Computed values

formula & system & method & remark & EB(C 1s) (adsorbate-free surface E_vac = 0, calibrated to one experimental line) [eV] \\
\hline
hydroxylated monoclinic HfO2(-111) surface (2.3 terminal OH/nm², 2.3 bridging OH/nm²) & C atom (in C4H12N2Sb; bonded to 3 H and N; 1.2 Å above the adsorbate-free surface's top heavy atom) of the adsorbed product of the step O-H* + Sb(NMe2)3 → O-Sb(NMe2)2* + HNMe2, adsorbate coverage of 0.76 per nm² & PBEsol ΔSCF on r²SCAN+rVV10 geometries & its lab check passed, but had no case like this; the product may have lower forms; less sure, as electrons probably drifted into a level that the hole pulls down & 290.32 \\